Formula & Symmetry & Theory & Long-time d-shell moment in the paramagnet (maximum over sites) [μB] & max. d-shell μ$_{inst}$ [μB] & Mass enhancement factor \\
\hline
Ti$_5$Se$_4$ & I4/m, #87 & PBEsol+DMFT & 0.201 & 1.644 & 1.254 \\